DFT results

zinc blende ZnSe, Hᵢ–N_Se, charge 0, C3v symmetry, atom: the defect's N, with 1 H and 3 Zn as neighbours; r²SCAN; largest eigenvalue of the on-site force-constant matrix (all other atoms held fixed): 43.4 eV/Å²; middle eigenvalue of the on-site force-constant matrix with all other atoms held fixed: 14.5 eV/Å²; lowest eigenvalue of the single-atom Hessian (all other atoms frozen): 14.5 eV/Å²
gas-phase reaction AlCl3(CO) → AlCl3 + CO; a collision-limit estimate on CCSD(T)//PBE0-D3(BJ) (remark: not checked against measurements); upper-limit estimate of log10(k∞ / s⁻¹) at T = 200 °C: 12.1; upper-limit estimate of log10(k∞ / s⁻¹) at T = 300 °C: 13.0
(111)-oriented SrF₂ surface, reaction Sr* + 2 F* + SiH4(g) → Sr vacancy + SrHF(g) + SiH3F(g) at a top Sr atom (originally bonded to 7 F), 1.29 nm² slab cell; RPBE//r2SCAN+rVV10 (remark: r2SCAN+rVV10 missed its lab check on which materials etch); overall reaction energy per atom removed: 6.22 eV
bare Cu(111) surface, ordered monolayer of the alkyne C8H6 (R-C≡CH → RCC* + ½ H2, R = phenyl), molecular coverage 5.21 nm⁻², 2 per periodic cell; BEEF-vdW on rev-vdW-DF2 geometries (remark: this kind of calculation missed its lab check; such changes were mostly too negative); work function shift relative to the uncoated surface: -1.69 eV
(Al, Y)-codoped ZrO₂ in the antipolar Pbca structure (3.12% and 3.12% cation substitution, respectively, with compensating vacancies at 1.56% of O sites), fully relaxed, single Zr₃₀AlYO₆₃ SQS; r²SCAN (remark: not checked against measurements); computed energy band gap (counting any defect levels): 4.26 eV
O vacancy at the 180° domain wall on (010) in polar orthorhombic (Pca2₁) Hf₀.₅Zr₀.₅O₂, with the tetragonal pattern reversed and the polar layers in register, which is locally Pbca, cations ordered in planes that alternate along c, at +1% biaxial strain across the polar axis, charge +2, defect at (0.25, 0.25, 0.25) of the non-polar parent's cell, 4-fold O site, one defect per 53 Å² of wall; LDA on r2SCAN+rVV10 geometries (remark: not checked against measurements; uncorrected for its images' field, which can attract the wall); defect–domain-wall binding energy (positive = attractive): -0.001 eV; energy difference between the two domains (absolute value): 0.088 eV
dissociation of adsorbed MoO₂I into adsorbed MoOI and O on O-precovered Mo(110) (6.2 O atoms per nm²), slab cell with a surface area of 1.12 nm²; r2SCAN+rVV10//rev-vdW-DF2 (remark: the same calculation in rev-vdW-DF2 missed its lab check on clean surfaces' barriers; the layer rearranges into a higher form than its reference, and a lower one may exist; the clean surface's value is doubtful); ΔΔE_TS (covered − clean, each vs. gas phase): 1.75 eV
am-InGaZnO₄, Zn atom (neighbours O at 1.85, 1.91, 1.96 and 2.16 Å; nearest metal Zn at 2.75 Å; 2.4 Å from the defect) at an O vacancy (charge +2; the missing O was bonded to 1 In, 1 Ga and 1 Zn; nearest metals In at 2.1 Å, Ga at 2.3 Å, Zn at 2.4 Å, In at 3.0 Å and In at 3.4 Å); LAK on r2SCAN geometries (remark: such values missed their lab check; a learned potential made the glass); ⁶⁷Zn quadrupole coupling C_Q (eQV_zz/h): 33.4 MHz; EFG tensor asymmetry: 0.67